Crystal  Symmetry  Case  Functional  Remark  Result
amorphous In-Zn oxide (In:Zn = 2:1)  -  In atom (bonded to 5 O; 3.70 Å from the defect) at interstitial H (charge -1; as a hydroxyl; nearest metals Zn at 2.6 Å, In at 2.7 Å, In at 2.8 Å, Zn at 2.9 Å and In at 3.1 Å)  HSE06 on r2SCAN geometries  such values missed their lab check, which had only other elements; a learned potential made the glass; it may ionize in a larger cell; metals trap two of the electrons, and in HSE06 such forms are almost never as stable as charge +1  ¹¹⁵In quadrupolar coupling constant C_Q 248 MHz
cubic YB$_{12}$ (yttrium dodecaboride)  Fm$\bar{3}$m  cell and coordinates from the r²SCAN meta-GGA  r2SCAN + Boltzmann transport with a constant relaxation time  this method missed its lab check on Hall coefficients for a constant mean free path  295 K ordinary Hall coeff. (low field, − for electrons, + for holes) -4.53 ×10⁻¹⁰ m³/C
CpH/Ru(10$\bar{1}$1)  -  -  detailed balance with unit sticking on rev-vdW-DF2  this method missed its lab check on binding energies; some starts fell apart, so it may be short-lived  log10 k$_{des}$(200 °C) in s⁻¹ -11.1; log10 k$_{des}$(300 °C) in s⁻¹ -6.0; log10 k$_{des}$(400 °C) in s⁻¹ -2.4
dual cation-doped m-Hf$_{0.5}$Zr$_{0.5}$O$_2$ (P21/c) with Gd on 3.12% and Ga on 3.12% of cation sites and charge-compensating vacancies on 1.56% of O sites  -  relaxed lattice parameters and positions (zero stress), one Hf$_{15}$Zr$_{15}$GdGaO$_{63}$ SQS, no configurational averaging  r²SCAN  not checked against measurements  smallest of the three pseudocubic lattice parameters 5.145 Å; intermediate pseudocubic lattice constant 5.201 Å; largest of the three pseudocubic cell lengths 5.323 Å
aqueous [Mn(NH3)3(OH)(H2O)]⁺  -  trigonal bipyramidal, sextet  ωB97M-V/SMD//B3LYP-D4 with 12 explicit outer waters  -  sum of IAO charges on the outer-shell water molecules -0.04 e
In-Zn-O in the amorphous phase (In:Zn at. ratio 1:2)  -  O atom (bonded to 2 In and 2 Zn; 2.43 Å from the defect) at an O vacancy (charge +2; the missing O was bonded to 3 In and 2 Zn; nearest metals Zn at 2.2 Å, In at 2.4 Å, In at 2.4 Å, Zn at 2.4 Å and In at 2.6 Å)  HSE06 on r2SCAN geometries  such values missed their lab check; a learned potential made the glass  ¹⁷O quadrupole coupling constant (C_Q) -1.75 MHz
interstitial N in a stack of amorphous HfO2 between Pt(111) electrodes  -  0.9 Å from the electrode's outer plane at interface 1, 9.9×10¹³ per cm²  r²SCAN  one site in one model; not checked against measurements  defect formation energy for electrons exchanged with the electrode Fermi level, with respect to N$_2$ molecules 0.42 eV
gaseous Mo(EtCp)(NO)  -  name: (ethylcyclopentadienyl)(nitrosyl)molybdenum  B2GP-PLYP-D3(BJ)//ωB97X-D3(BJ)  not checked against measurements; a ground state's spin is unsure; spin-contaminated  ionisation energy (vertical) 6.41 eV; ionization energy (adiabatic) 6.15 eV; vertical electron affinity 1.10 eV; electron affinity E(optimized neutral) − E(optimized anion) 1.40 eV
amorphous InGaZnO4  -  In atom (neighbours O at 2.13, 2.16, 2.17, 2.23, 2.26 and 2.36 Å; nearest metal Zn at 3.14 Å; 3.94 Å from the defect) at an O vacancy (charge +1; the missing O was bonded to 2 Ga and 1 Zn; nearest metals Ga at 1.7 Å, Ga at 1.8 Å, Zn at 2.0 Å, In at 3.7 Å and Zn at 3.8 Å)  LAK on r2SCAN geometries  a learned potential made the glass; this form is never the stable one in HSE06  s-orbital spin population in the atom's PAW sphere 0.009 electrons; p spin population ρ$_p$ inside the atom's PAW sphere 0.007 electrons; l = 2 spin population in the atom's PAW augmentation sphere 0.003 electrons
extra O atom at an interstitial site in a stack of amorphous Al$_2$O$_3$ between TiN(001) electrodes  -  1.9 Å from the outermost atomic plane of the electrode at interface 1, 8.6×10¹³ cm⁻²  HSE06  one site in one model; the defect moves or rebonds away from this site  number of electrons transferred from the defect to the electrode (Bader) -1.26; Q$_{Bader}$(O) -1.57 e
amorphous ZrO$_2$ film with TiN(001) top and bottom electrodes and 5.2 × 10¹⁴ cm⁻² of extra oxygen  -  added O atom (bonded to 2 Ti at 1.99 to 2.00 Å and 2 Zr at 2.20 to 2.67 Å; 1.9 Å into the amorphous ZrO2 from the electrode's outer plane) at interstitial O (1.9 Å into the amorphous ZrO2 from the electrode's outer plane) in a stack  r²SCAN  one small model of the interface; includes a wider rearrangement of the stack  ground-state QTAIM charge of O -1.22 e; number of screening electrons drawn onto the core-hole atom in states within roughly 1 eV of the Fermi energy -0.01
the aqueous equilibrium [Zr(HPO4)(OH)2(H2O)3] + H3PO4 ⇌ [Zr(HPO4)(H2PO4)(OH)(H2O)4]  -  ligand, in any protonation state: phosphate  LC-ωPBE-D3(BJ)/SMD//B3LYP-D4 with no outer waters  not checked against measurements, and ωB97M-V/SMD's mean absolute error on binding constants is 8.1 log units  base-10 logarithm of the equilibrium constant at 25 °C 8.0
interstitial F at the coincidence interface of C54 TiSi2(001) with Ru(0001)  -  one solute atom every 0.79 nm², ruthenium strained 2% and 1.4% to fit a 1:3 ratio of surface cells at 29.9° rotation, in the setting with a shortest and c longest  r²SCAN  this method missed its lab check; an idealized interface, with no sites tried inside the Ru; the conductor would break within itself first  Δ(2γ_int) per solute atom in the Rice-Wang model, solute on the Ru fracture surface (negative = embrittling) -2.60 eV; change in work of separation per unit area (solute on the Ru fracture surface) -0.53 J/m^2
NiAl  Pm-3m  step along [011] on the Al-ended (100) surface, unreconstructed, one layer high, from the vicinal (3 -1 1) surface with terraces 6.1 Å wide, third lowest-energy edge termination in PBEsol at midway chemical potentials, whose least coordinated atom is Al with 4 neighbours, with 1 more Al atom per period than the crystal and its terraces would have  r2SCAN+rVV10 on rescaled PBEsol geometries  this method missed its lab check; run without spin, though a magnetic state lies lower  E$_{step}$ per period (μ halfway between the pure-element limits) 1374 meV; step energy per unit length at chemical potentials midway between the pure-element limits 340.1 meV/Å; E$_{step}$ per period (Ni-rich, μ_Ni = μ of pure Ni) 2063 meV; E$_{step}$ per period (Al-rich, μ_Al = μ of pure Al) 685 meV
reaction Ru(acac)2* → Ru(acac)* + acac* on Al-terminated RuAl(100)  -  acac: acetylacetonate  harmonic transition-state theory on optB88-vdW//rev-vdW-DF2  the same calculation in rev-vdW-DF2 missed its lab check on barriers  lg(k$_{fwd}$/s⁻¹) at 200 °C 4.1; lg(k$_{fwd}$/s⁻¹) at 300 °C 5.7; lg(k$_{fwd}$/s⁻¹) at 400 °C 6.9; log10 of the reverse rate coefficient in s⁻¹ per surface site at 300 °C, for unit coverages of the reacting species 8.8
interstitial H in amorphous In-Sn-Zn oxide (In:Sn:Zn = 3:1:2)  -  145-atom sample no. 1  r2SCAN + transition-state theory  a learned potential made the glass; the activation energy is too high, to judge by measurements  defect diffusivity at 100 °C in charge state +1, as log10(D in cm²/s) -17.6; defect diffusivity at 200 °C in charge state +1, as log10(D in cm²/s) -14.5; defect diffusivity at 300 °C in charge state +1, as log10(D in cm²/s) -12.4; defect diffusivity at 400 °C in charge state +1, as log10(D in cm²/s) -10.9
F adatom on SH/H-terminated Ge(100)-(2×1) (one of each per dimer, all SH on the same side of the row)  -  adsorbate density 0.78 nm^-2  HSE06-D3//r2SCAN+rVV10  not checked against measurements; a bond of the surface opens  electronic adsorption energy ΔE$_{ads}$, exothermic negative -3.21 eV; ΔE$_{ads}$ relative to ½ F$_2$(g) -2.44 eV
α-cristobalite SiO$_2$(101) with a surface Cl concentration of 4.9 × 10¹⁴ atoms/cm²  -  etch step (*O)3SiCl + HF(g) + HF(g) → (*O)3SiF + HCl(g) + HF(g) (HF replacing Cl, with a second HF as the proton's relay), periodic slab with a lateral area of 1.63 nm²  HSE06-D3(BJ)//r2SCAN+rVV10 with a ωB97M-V cluster correction  not checked against measurements  coadsorption energy E$_{coads}$ of both reactant molecules (negative = bound) -0.48 eV; overall reaction energy (isolated reactants to isolated products) -0.48 eV; reaction energy before product desorption (relative to isolated reactants) -0.96 eV; desorption energy E$_{des}$ of both gas-phase products 0.48 eV
amorphous In-Ga oxide (In:Ga = 2:1)  -  O atom (neighbours Ga at 1.91 Å (which has 4 O), Ga at 1.92 Å (4 O), In at 2.24 Å (6 O), In at 2.26 Å (6 O)), defect-free, quenched sample 1  r2SCAN ΔSCF  not checked against measurements; a learned potential made the glass  O 1s core-level shift (CLS) from the mean O binding energy in the pristine film 0.95 eV
reaction Cu(hfac)* + H* → Cu* + Hhfac* on Al-terminated θ-CuAl2(001)  -  Hhfac: hexafluoroacetylacetone (enol), hfac: hexafluoroacetylacetonate  rev-vdW-DF2  this method missed its lab check; a lower path, on which other bonds change too, may exist  E$_a$ relative to separately adsorbed reactants 1.54 eV
4H-carborundum  -  P-vacancy pair (P$_{Si}$–V$_{Si}$), 4H polytype, charge -2, spin 1/2, on the hexagonal site of Si and the quasi-cubic site of Si, about C1 symmetry, nucleus: Si with 4 C at 1.83 to 1.91 Å, 1.83 Å from the atom with the most spin, the higher in isotropic coupling's size of 2 such  DD-PBE0 on HSE06 geometries  -  Voronoi spin population of the atom 0.014 electrons
amorphous Ga2O3  -  Ga atom (bonded to 5 O at 1.86 to 2.09 Å), defect-free, quenched sample 3  r2SCAN with semicore states  such values missed their lab check; a learned potential made the glass  quadrupole interaction constant C_Q of the ⁷¹Ga nucleus 16.4 MHz
m-zirconium(IV) oxide  -  Li substitutional on Zr (Li$_{Zr}$), most stable configuration of each charge state  HSE06  a doubtful state; the supercell may bias an open shell's anisotropy; not checked against measurements  (0/-1) charge transition level above the VBM at -1.5% hydrostatic volume change 1.553 eV; (0/-1) charge transition level above the VBM at +1.5% hydrostatic volume change 1.632 eV; (0/-1) charge transition level above the VBM at -2% biaxial strain in the (001) plane 1.578 eV; CTL (0/-1) referenced to the valence band edge at -1% strain, uniaxial loading along [100] 1.593 eV; CTL (0/-1) referenced to the valence band edge at +1% strain, uniaxial loading along [100] 1.568 eV
vacant O site near the boundary between non-crystalline SiO$_2$ and non-crystalline InGaZnO$_4$  -  a-InGaZnO$_4$ side, 2.2 Å from interface 1, local coordination 1 Ga + 1 In + 1 Zn  HSE06  one site in one model; a metastable level; the glass itself may hold the carrier; this method missed its lab check  trap energy E$_T$ − E$_V$ for the +1/0 transition, with respect to the a-InGaZnO$_4$ valence band 1.87 eV; E$_C$ − E$_t$ (+1/0, a-InGaZnO$_4$) 0.75 eV; trap energy E$_T$ − E$_V$ for the +1/0 transition, with respect to the a-SiO$_2$ valence band 2.24 eV; E$_C$ − E$_t$ (+1/0, a-SiO$_2$) 5.23 eV
MgCp2 adsorbed on Si(111), with one H on each top Si atom  -  coverage 0.87 per nm², intact  RPBE-D3//r2SCAN+rVV10  not checked against measurements  electronic adsorption energy ΔE$_{ads}$, exothermic negative -0.38 eV
cluster of 4 Ni atoms on a MoS$_2$ monolayer  -  most favorable lying-down configuration  r2SCAN+rVV10  -  min. d(Ni–Ni), intracluster 2.99 Å; distance to the nearest surface S atom 2.05 Å; cluster net charge from Bader analysis 1.39 e; net spin magnetization of the cluster by Hirshfeld partitioning 0.0 μ_B; cluster–support adhesion energy, E$_{adh}$ (gas-phase cluster fixed in the adsorbed geometry as reference, positive for binding) 9.66 eV
aqueous cleavage of the Ge-Si bond of Ge(OSiH3)2(SiH3)-SiH3 (a cluster model of SiGe under its native oxide) by F⁻  -  extra explicit waters: 3, etchant: 1 M, mechanism: associative  ωB97M-V/SMD//B3LYP-D4  this method missed its lab check; B3LYP-D4 and ωB97M-V disagree, so the saddle may be misplaced; ωB97M-V's barriers for Ge and SiGe are far above those from measured etch rates  ΔE‡_elec(gas) contribution to ΔG‡ (25 °C) -11.0 kJ mol⁻¹; implicit-solvent correction to the activation free energy at 25 °C 76.4 kJ mol⁻¹; zero-point correction to the Gibbs free energy barrier at 25 °C 5.4 kJ mol⁻¹; thermal enthalpy contribution to the Gibbs free energy of activation at 25 °C -0.4 kJ mol⁻¹; entropy correction (-TΔS) to the Gibbs activation energy at 25 °C 59.9 kJ mol⁻¹
N atom adsorbed on the clean Pt(111) surface  -  adsorbate density 0.94 nm^-2  r2SCAN+rVV10  this method missed its lab check; the program warned about an electronic state  electronic adsorption energy ΔE$_{ads}$, exothermic negative -4.64 eV; ΔE$_{ads}$ relative to ½ N$_2$(g) 0.16 eV
an isolated pair of neutral Na and Re atoms  -  lowest electronic state found, relative to the separate atoms  scalar-relativistic Hartree-Fock  not checked against measurements; lacks spin-orbit coupling, which matters here  two-body interaction energy at 0.9 Å separation 152.6 eV; two-body interaction energy at 1 Å separation 101.3 eV; two-body interaction energy at 1.1 Å separation 67.71 eV; two-body interaction energy at 1.2 Å separation 46.08 eV; two-body interaction energy at 1.3 Å separation 31.77 eV; two-body interaction energy at 1.4 Å separation 22.18 eV
cubic AlAs (aluminium arsenide)  F$\bar{4}$3m  intrinsic stacking fault on (111), supercell of reduced length  HSE06 on r2SCAN geometries  the same calculation in r2SCAN missed its lab check on alloys  planar fault energy 22.5 mJ/m²
gas-phase dissociative ionization e⁻ + AlMe2(CH2tBu) → AlMe2 + CH2tBu⁺ (rearranged) + 2 e⁻  -  -  B2GP-PLYP-D3(BJ)//ωB97X-D3(BJ)  not checked against measurements  thermodynamic threshold (T = 0 K) 9.77 eV
anatase phase of TiO$_2$  -  (101)-oriented film under 0% biaxial strain, space group I41/amd, axes of the ideal anatase cell, single domain, 0 K, constant strain  LDA  the same calculation in r2SCAN+rVV10 missed its lab check  ⟨ε$_s$⟩ 44.7; static dielectric constant ε$_s$ normal to the film plane 49.8; ε$_a$(0) 53.3; static dielectric constant along b 53.2; c-axis static κ 27.5